Task: estimate the r²SCAN result for HfZr₂ [Cmcm].
Answer: shear elastic modulus 47.8 GPa, tensile modulus 124 GPa, Poisson's ratio 0.29, density 8.64 g cm⁻³, inverse volume compressibility 100 GPa and universal anisotropy index A^U 0.08

Q: What does r²SCAN+rVV10 give for AgAuBaBi₂ [P2₁/m]?
A: The total DOS at the Fermi energy calculated with SOC is 0.33 per eV per atom.

Q: What does r²SCAN give for YSc2B6 [P6/mmm]?
A: The 400–700 nm absorption cross section per volume of a sphere in water in the small-particle limit is 14 μm²/μm³ and the 700–1350 nm absorption cross section per volume of a sphere in water in the small-particle limit is 14 μm²/μm³.

Task: estimate the r²SCAN result for C₄Ca₂LaRu [C2/m].
Answer: mean atomic volume 16.9 Å³/atom

Q: What does r²SCAN+rVV10 give for Zr2TeS3 [C2/m]?
A: The electron band mass is 0.81 m0.

Q: What does r²SCAN give for LaAg2Zn9 [R-3m]?
A: The average partial charge on lanthanum by Bader partitioning is 1.36 e, the average partial charge on silver by Bader partitioning is -0.18 e and the average partial charge on zinc by Bader partitioning is -0.11 e.

Q: What does HSE give for PdZr2Se6 [C2/m]?
A: The calculated Eg is 0.00 eV.

Q: What does r²SCAN give for O₄ScSr₂ [I4/mmm]?
A: The L* value is 41, the colour parameter a* is 30, the CIELAB b* is 28 and the C* is 41.